Computed values

r2SCAN run on Sc2WAl3 (P4_332) finished: calculated E_gap = 0.00 eV
r2SCAN run on Na8Ba4Mg3Zn(PO4)8 (P-1) finished: calculated E_gap = 5.86 eV
r2SCAN run on Lu2Y3Ge5 (Cmcm) finished: calculated E_gap = 0.00 eV
r2SCAN+rVV10 run on Nb3Mo18Tc4S47 (P3) finished: calculated E_gap = 0.57 eV
DD-r2SCANH with spin-orbit coupling run on GaAlTe2 (R3m) finished: calculated E_gap = 1.41 eV
r2SCAN run on Nb2Si (Fddd) finished: calculated E_gap = 0.00 eV
HSE06 run on YAl3S6 (P-31c) finished: calculated E_gap = 4.27 eV
HSE06 run on Al16Ti7MoO40 (Pmm2) finished: calculated E_gap = 2.27 eV
HSE06 run on Ca2InTaO6 (P21/c) finished: calculated E_gap = 5.69 eV
HSE06 run on BeB12H12 (P4_2/m) finished: calculated E_gap = 6.00 eV
r2SCAN run on MgNi2 (Fd-3m) finished: calculated E_gap = 0.00 eV
HSE06 run on Cs2LiGaAs2 (Ibam) finished: calculated E_gap = 1.74 eV